When the (112) surface of D022 MoNi3 (space group I4/mmm) is calculated with PET-MAD, the ΔE_ads of undissociated N2 (relaxed and computed with an ML potential) is -0.57 eV.

We ran PET-MAD on Ca2SmNi2(001) (space group C2/m) and found that its ΔE_ads of undissociated N2 (relaxed and computed with an ML potential) is -1.77 eV.

When NdMg2Rh(010) (space group Cmcm) is calculated with PET-MAD, the ΔE_ads of undissociated N2 (relaxed and computed with an ML potential) is -0.92 eV.